First-principles data

Compound  Symmetry  Theory  Maximum local spin moment [Bohr magnetons]
CoMg5O6  P3m1  PBEsol  2.510